DFT (PBEsol) gives the (100) surface of BaPt4Si4 (I4/m) (12.7 Å film) a γ_surf of 1.4 J m⁻².
hybrid DFT (HSE06) predicts that a Pb-on-Ag substitution in SrAgVO4 (P21/m) (on 1 of 4 sublattice sites) (remark: doubtful: a missing or small moment may come from starting with too little spin, or none) has a calculated widest DOS gap near the Fermi level E_F of 3.339 eV and a calculated ε(lowest unoccupied) − ε(highest occupied) of 0.000 eV.
r2SCAN+D3(BJ) predicts that the (110) surface of Hf4IrAu (P4/mmm) (9.1 Å film) has an average DOS within approximately ±0.2 eV of the Fermi level of 0.714 states/eV per atom.
DFT (PBEsol) predicts that Pd4Ag5 (I4/mmm) has a formation energy per atom of 0.0 eV atom⁻¹.
r2SCAN+rVV10 gives the (110) surface plane of Ba2PoMnO6 (Fm-3m) (5.8 Å thick film) (remark: not the ground state) a largest local spin magnetic moment μ_spin of 2.391 μ_B.
r2SCAN+rVV10 gives Cd substituting for Cu (site 1 of 2) in Cu3PSe4 (Pmn21) (1 in 12) a substitution energy of 0.2 eV.
PET-OMAD-S (machine-learned potential) predicts that Ga2InB3AsSb5 (Pmm2) has a volume per atom of 23 A^3/atom.
DFT (r2SCAN) predicts that a W-on-Ge substitution in Ti4Co7Ge6 (Im-3m) (on 1 of 12 sublattice sites) has a length of lattice vector a of 7.598 Å, a mean distance between the dopant and its 5 nearest neighbours of 2.563 Å and a volume change per atom of 0.279 %.
r2SCAN+rVV10 gives the (11-20) surface of HfTi2SiC4 (P3m1) (6.7 Å film) (remark: doubtful: it includes the strain energy of another functional's geometry) a γ_surf of 2.1 J m⁻².
DFT (r2SCAN) gives BaCa2Ag3O6 (C2/m) a density of 6.043 g/cm^3, a mean nearest-neighbour distance of 2.200 Å, a length of lattice vector a of 9.088 Å, a unit-cell parameter b of 5.920 Å, a lattice constant c of 6.681 Å and a lattice angle β of the conventional cell of 103.0 degrees.
ωB97X gives a P-on-Sb substitution in RbKNaSb (F-43m) (on 1 of 8 sublattice sites) a calculated widest DOS gap near the Fermi level E_F of 5.533 eV and a calculated ε(lowest unoccupied) − ε(highest occupied) of 5.533 eV.
DFT (r2SCAN) predicts that a Ta-on-W substitution in WMo5Co7 (R3m) (on 1 of 4 sublattice sites) (remark: doubtful) has a substitution energy of -0.7 eV.
LDA (VWN) gives a two-dimensional crystal of LaH2I (P-3m1) (2-layer slab) a calculated band gap of 1.9 eV.
PET-OMat-S (machine-learned potential) gives Sc2Sb (P4/nmm) a formation energy per atom of -0.8 eV atom⁻¹.
DFT (PBEsol) gives Zr3TiNi8 (Immm) (remark: doubtful: the cell and its end members may not have kept one structure) a mixing enthalpy with respect to I4/mmm TiNi2 and I4/mmm ZrNi2 of 10.77 meV atom⁻¹.
DFT (r2SCAN) gives the (010) surface plane of Hf2ZrCoCu2Al3 (Amm2) (16.7 Å thick film) a mean nearest-neighbour distance of 2.498 Å, a vertical distance between the film's topmost and bottommost nuclei of 15.30 Å and a minimum interatomic distance of 2.349 Å.